r2SCAN predicts that Ti6CrNi5 (space group Cmmm, orthorhombic) has a formation energy of -0.28 eV/atom. RPA@r2SCAN predicts that VRuFeIn (space group F-43m) has a formation energy of -0.06 eV/atom. rVV10 gives As2SeSBr2 (space group Pm) a formation energy of -0.45 eV/atom. LDA predicts that Mg4Sn3 (space group Immm) has a formation energy of -0.08 eV/atom. LDA predicts that Sn2GeSeTe2 (space group P3m1, trigonal) (remark: doubtful: it includes the strain energy of another functional's geometry) has a formation energy of -0.23 eV/atom. PBEsol predicts that Ga3BN2Sb2 (space group Pm, monoclinic) has a formation energy of -0.14 eV/atom. PBEsol predicts that Cu3VSSe3 (space group R3m) has a formation energy of -0.51 eV/atom. PBEsol gives FrK2Ag3Sb2 (space group R-3m, rhombohedral) a formation energy of -0.32 eV/atom.